amorphous In-Ga oxide (In:Ga = 1:1), Ga atom (bonded to 5 O; 3.42 Å from the defect) at an O vacancy holding two H (charge +2; as one H on metal and a hydroxyl; the missing O was bonded to 1 In and 2 Ga; nearest metals In at 2.0 Å, Ga at 2.2 Å, Ga at 2.2 Å, Ga at 3.2 Å and In at 3.3 Å) by r2SCAN (remark: such values missed their lab check; a learned potential made the glass; the structure isn't a minimum in HSE06) => quadrupole coupling C_Q of ⁷¹Ga -15.0 MHz, field-gradient asymmetry η 0.89
a-InZnO (In:Zn = 1:3), O atom (bonded to 2 In and 2 Zn at 2.05 to 2.24 Å), pristine, quenched model 3 by HSE06 on r2SCAN geometries (remark: such values missed their lab check; a learned potential made the glass) => quadrupole coupling C_Q of ¹⁷O 3.25 MHz
amorphous mixed oxide of indium, gallium and zinc in the atomic proportions 4:2:3, Zn atom (bonded to 4 O; 3.86 Å from the defect) at an O vacancy holding two H (charge 0; as two H on metals; the missing O was bonded to 3 In; nearest metals In at 1.9 Å, In at 2.2 Å, In at 2.3 Å, Zn at 2.9 Å and Zn at 3.2 Å) by r2SCAN (remark: not checked against measurements; a learned potential made the glass; with the core hole its sign may differ) => initial-state Zn 1s binding-energy shift (relative to its element's mean in the defect-free film) 0.13 eV, initial-state Zn 1s binding-energy shift (relative to the same atom without the defect) -0.05 eV
Mg3Pd intermetallic [P63/mmc, #194], r2SCAN-relaxed structure by r2SCAN + Boltzmann transport with a constant mean free path (remark: this method missed its lab check; the bands' parts of the mean Hall coefficient nearly cancel, so unequal scattering could change even its sign) => apparent carrier density from the size of the mean Hall coefficient at 295 K 84.0 ×10²² cm⁻³, Hall mobility at 295 K per nm of mean free path 0.0763 cm²/(V s)
β-Si3N4(0001) with 6.0 F and 6.0 NH per nm², surface F atom (bonded to Hf of the adsorbate; accepting an H bond from N; 0.6 Å above the adsorbate-free surface's top heavy atom) beside reacted Hf(OMe)4 (turned into C4H12FHfO4 (with F from the slab, on Si)), adsorbed at an areal density of 0.67/nm² by r2SCAN on r2SCAN+rVV10 geometries (remark: other products may be lower) => Bader charge of F (ground state) -0.76 e, Bader charge of F (with the core hole, counting its charge) 0.00 e
alpha-alumina, aluminum vacancy, charge +2, spin 3/2, about C1 symmetry, nucleus: Al with 6 O at 1.82 to 1.99 Å, 1.94 Å from the atom with the most spin by DD-PBE0 on HSE06 geometries (remark: a lower, rearranged state exists; the state is in doubt) => quadrupole coupling eQVzz/h of ²⁷Al 3.32 MHz, net spin on the atom (in its Voronoi cell) -0.007 electrons
Al5Mo intermetallic [R-3c, #167], randomly distributed substitutional Al on Mo sites, 6.2 defects per 100 lattice sites, i.e. 38% of the Mo sublattice by PBEsol => typical distance from Mo to the nearest Mo 4.88 Å, typical distance from Mo to the nearest Al 2.73 Å, typical distance from Al to the nearest Al 2.74 Å
geminal-silanol-terminated α-quartz SiO2(0001) (9.7 OH nm⁻²), etch step (*O)2SiF2 + CH2F2(g) → (*O)SiF3 + *OCH2F (CH2F2 breaking the Si-O back bond), 1.44 nm² supercell by r2SCAN+rVV10 (remark: this method missed its lab check on barriers; a lower path may exist) => activation barrier (from the adsorbed state) 3.00 eV, transition-state energy (relative to the separated reactants) 2.61 eV, reverse barrier 1.41 eV
wurtzite GaN [P63mc], interstitial F, charge 0, spin 1/2, about Cs symmetry, nucleus: F with 1 Ga at 1.87 Å and 1 N at 2.14 Å, part of the defect, 2.14 Å from the atom with the most spin by PBEsol on HSE06 geometries (remark: this charge is never the stable one) => net spin on the atom (in its Voronoi cell) 0.090 electrons
SiMe3(OEt) adsorbed on bare Ru(0001), coverage 0.99 per nm², intact by r2SCAN+rVV10 (remark: at best metastable, as a reacted form is lower in r2SCAN+rVV10) => net Bader charge on the adsorbate -0.03 e, work function change on adsorption -1.50 eV
decomposition of surface-bound Al(CH3)3Br to surface-bound Al(CH3)3 and bromine adatom on Mo(110) by r2SCAN+rVV10//rev-vdW-DF2 (remark: the same calculation in rev-vdW-DF2 missed its lab check; an adsorbate has partly split; a pose with a barely broken bond is lower; the path may rise further; only an estimate, as no saddle converged; further bonds break past the saddle) => activation barrier from the adsorbed reactant 0.00 eV
a-InGaO (In:Ga = 3:1), 18 Ga atoms, pristine, quenched model 3 by LAK on r2SCAN geometries (remark: such values missed their lab check; a learned potential made the glass) => mean size of the quadrupole coupling C_Q of ⁷¹Ga (over all) 17.1 MHz, mean size of the quadrupole coupling C_Q of ⁷¹Ga (over the 15 bonded to 4 O) 17.7 MHz, mean size of the quadrupole coupling C_Q of ⁷¹Ga (over the 3 bonded to 5 O) 14.0 MHz
reactant-complex minimum on the gas-phase potential energy surface for the oxidative addition Co(CO)3 + HI → CoHI(CO)3, 2S+1 = 2 by PBE0-D3(BJ)//ωB97X-D3(BJ) (remark: not checked against measurements) => enthalpy at 298 K relative to the separated reactants -38.9 kJ/mol
S-phase Al2CuMg by LAK (remark: not checked against measurements) => ballistic conductance per area (across the (001) plane) 0.669 ×10¹⁵ S/m², ballistic conductance per area (across the (100) plane) 0.619 ×10¹⁵ S/m², ballistic conductance per area (across the (010) plane) 0.485 ×10¹⁵ S/m², ballistic conductance per area (across the (110) plane) 0.616 ×10¹⁵ S/m², ballistic conductance per area (across the (101) plane) 0.669 ×10¹⁵ S/m², ballistic conductance per area (across the (011) plane) 0.640 ×10¹⁵ S/m²
contact between hcp Ru(0001) (bottom) and fcc Rh(111) (top), the lowest in energy of 3 small samples, listed from the bottom up, strained by up to 0.3%, close-packed rows parallel, with about 50% of the atoms exchanged at random between the two interfacial planes by PBEsol (remark: the same calculation in r2SCAN missed its lab check; the mixing is imposed, and needn't be stable) => work of adhesion (between the lower Ru and the upper Rh, including the energy of unmixing) 5.49 J/m²
wurtzite zinc oxide [P63mc, #186], yttrium atom occupying a zinc lattice site, q = +1 by r2SCAN => Bader charge of O (mean over 3 atoms 2.1 Å from the defect's centre) -1.32 e, Bader charge of O (one atom 2.2 Å from the defect's centre) -1.32 e, Bader charge of O (one atom 3.0 Å from the defect's centre) -1.30 e, Bader charge of Zn (mean over 3 atoms 3.2 Å from the defect's centre) 1.27 e, Bader charge of Zn (mean over 6 atoms 3.3 Å from the defect's centre) 1.27 e, Bader charge of Zn (mean over 2 atoms 3.4 Å from the defect's centre) 1.27 e